First-principles data

Calculations on Li3AgC2O6 (space group No. 1) with DFT-PBEsol yield a Li–neighbour distance averaged over the 3 closest atoms of 1.966 angstrom.
Calculations on HfTiSi4 (space group No. 13) with r²SCAN+rVV10 yield a density of states within about 0.4 eV of the Fermi energy of 0.308 states/eV per atom.
Calculations on a neutral N vacancy (site 2 of 4) in Ge2SiN4 (space group P21/m) (28-atom cell) with DFT-PBEsol yield an average outward breathing displacement of the defect's nearest neighbours of -0.114 angstrom and a largest displacement of a host atom of 0.359 angstrom.
With WC, we obtain for Al-site Cd (Cd_Al) in RuAl2 (space group No. 70) (1 in 16) (remark: doubtful: it includes the strain energy of another functional's geometry) a ΔE_sub of 2.24 eV.
Calculations on LiMg2Pt (space group Fm-3m) with DFT-PBE yield a density of states within about 0.2 eV of the Fermi energy of 0.363 states/eV per atom and an average Fermi velocity of 8.315 10⁵ m/s.
Calculations on the (100) surface of WFeCo2P2 (space group Pmn21) (3.6 Å film) with DFT-PBE yield a net magnetization of 0.45 Bohr magnetons per atom.
Calculations on Ti-site vanadium in ZrTiO4 (space group No. 51) (1 in 8) with DFT-PBEsol yield a length of lattice vector a of 3.894 angstrom, a b-axis lattice constant of 3.865 angstrom, a unit-cell parameter c of 10.12 angstrom, a mean dopant–neighbour distance over the 6 closest atoms of 1.935 angstrom and a per-atom volume change ΔV/V_0 of -0.344 %.
Calculations on the (100) surface of BaS2 (space group Cmmm) (10.8 Å film) with DFT-PBE yield an electron work function of 3.28 eV.
With DFT-PBE, we obtain for Y2Sc3InN6 (space group No. 6) a length of lattice vector a of 6.625 angstrom, a b-axis lattice constant of 4.722 angstrom and a unit-cell parameter c of 6.641 angstrom.
Calculations on the neutral Mg vacancy (V_Mg) (site 3 of 3) in MgZnO2 (space group No. 156) (36-atom cell) with DFT-PBEsol (remark: doubtful: the moment doesn't fit the electron count, so bands are partly filled on this k-mesh) yield a computed largest eigenvalue gap in the neighborhood of the Fermi level of 1.753 eV and a computed E_LUMO − E_HOMO of 0.000 eV. Experimentally, Mg0.5Zn0.5O (alloy) has a band gap of 4.5 eV (film).
Calculations on a two-dimensional crystal of HfS2 (space group No. 186) (1 layer) with r²SCAN+rVV10 yield a computed direct band gap of 2.416 eV.
Calculations on MoSi3C4 (space group P3m1) with DFT-PBEsol yield a density of states within about 0.2 eV of the Fermi energy of 0.261 states/eV per atom, a shear modulus (VRH average) of 94.56 GPa, a VRH Young's modulus of 248.3 GPa, an elastic stiffness constant C11 of 393.0 GPa, an elastic stiffness constant C12 of 140.8 GPa and an elastic stiffness constant C13 of 112.8 GPa.
With DFT-PBEsol, we obtain for CdZn4S4Se (space group No. 160) a formation energy of -0.73 eV/atom.
Calculations on O-site Cl (Cl_O) (next to 1 Ti) in TiV2MoO10 (space group No. 75) (1 in 20) with DFT-PBE (remark: doubtful) yield a unit-cell parameter c of 4.531 angstrom and a per-atom volume change ΔV/V_0 of 2.454 %.
Calculations on CdZnSSe (space group P3m1) with Stillinger-Weber (force field) yield a volume of 23.8 Å³/atom.
Calculations on the neutral P vacancy (V_P) (next to 1 B) in GaAl6BP8 (space group No. 111) (32-atom cell) with DFT-PBE yield a maximum atom-resolved spin moment of 0.114 Bohr magnetons.
Calculations on RuRhAl2 (space group No. 123) with PET-OMAD-S (machine-learned potential) yield a shear modulus (VRH average) of 111.7 GPa, a VRH Young's modulus of 282.1 GPa, an elastic stiffness constant C11 of 348.7 GPa, an elastic stiffness constant C12 of 111.8 GPa, an elastic stiffness constant C13 of 133.2 GPa and an elastic stiffness constant C33 of 330.7 GPa.
With SevenNet-0 (machine-learned potential), we obtain for Ga-site Si (Si_Ga) (4-fold site) in GaAlNAs (space group No. 156) (1 in 8) a ΔE_sub of -0.01 eV.
Calculations on Mg2Cd2SeTe3 (space group No. 47) with DFT-PBE yield a density of states within about 0.4 eV of the Fermi energy of 0.173 states/eV per atom.
With DFT-PBEsol, we obtain for a two-dimensional crystal of W3Se4S2 (remark: doubtful: the cell and its end members may not have kept one structure) an enthalpy of mixing from the two-dimensional end members WS2 and WSe2 of the same structure type of -2.261 meV per atom.
With DFT-PBEsol, we obtain for a (11-20)-cut slab of InGaN2 (about 8 Å thick (on the ordered crystal's own axes), with Bi for the outermost In) a mean nearest-neighbor separation of 1.969 angstrom, a height difference Δz between the highest and lowest atoms of 7.469 angstrom and a separation between a replacement atom and the closest atom in the rest of the thin film of 2.173 angstrom.
With DFT-PBEsol, we obtain for the BaSrHfZrO6(100) surface (space group No. 82) (11.7 Å film) an electron affinity of 2.16 eV.
With DFT-PBE, we obtain for In2GaAlAsP3 (space group No. 25) a shear modulus (VRH average) of 36.90 GPa, a VRH Young's modulus of 93.15 GPa, a mixing energy relative to In2GaAlAs4 and In2GaAlP4 in the Pmm2 structure of 9.354 meV per atom, a ν_H of 0.262, a theoretical Vickers hardness (H_v, empirical model) of 5.573 GPa and a speed of sound (longitudinal, polycrystalline) of 5.195 km/s.
With DFT-PBEsol, we obtain for vanadium-site Ti (Ti_V) in VZn3 (space group No. 221) (1 in 8) a length of lattice vector a of 3.777 angstrom, a mean dopant–neighbour distance over the 12 closest atoms of 2.697 angstrom and a per-atom volume change ΔV/V_0 of 0.917 %.
Calculations on the (11-20) surface of MnCu (space group R-3m) (9.0 Å film) with DFT-PBE (remark: not the ground state) yield a density of states within about 0.2 eV of the Fermi energy of 0.825 states/eV per atom, a spin polarization near E_F of -49.50 % and a maximum atom-resolved spin moment of 3.868 Bohr magnetons.
Calculations on LaCu3Ni2 (space group Cmmm) with PET-OMat-S (machine-learned potential) yield a volume of 15.0 Å³/atom.
Calculations on the orthorhombic PtSi(100) surface (14.0 Å film) with DFT (LDA) yield an electron work function of 5.21 eV. As measured, PtSi (Pnma) has a work function of 5.4 eV (approximate mid-value of reported values).
With PBE+D3, we obtain for CuAlTe2 (space group R-3m) a density of states within about 0.4 eV of the Fermi energy of 0.401 states/eV per atom.
Calculations on Se-site Cl (Cl_Se) (next to 3 W) in WTaSe2Te2 (space group No. 156) (1 in 8) with optB88-vdW yield a density of states within about 0.4 eV of the Fermi energy of 0.477 states/eV per atom.
With DFT-PBEsol, we obtain for AgCu2Cl3 (space group No. 119) a volume of 20.5 Å³/atom.
Calculations on the neutral N vacancy (V_N) (site 1 of 2) in Hf5CN4 (space group No. 166) (30-atom cell) with DFT-r2SCAN yield an average outward breathing displacement of the defect's nearest neighbours of 0.044 angstrom and a largest displacement of a host atom of 0.073 angstrom.
Calculations on Si-site Sb (Sb_Si) (site 1 of 2) in SnGe3Si2N8 (space group No. 6) (1 in 4) with DFT-PBE (remark: doubtful: it includes the strain energy of another functional's geometry) yield a ΔE_sub of 5.14 eV.